Calculations on Ag2InGaGeO6 in C2 with revTPSS (remark: doubtful: it includes the strain energy of another functional's geometry) yield a mixing energy relative to Ag2In2GeO6 and Ag2Ga2GeO6 in the C2/m structure of 14.13 meV/atom.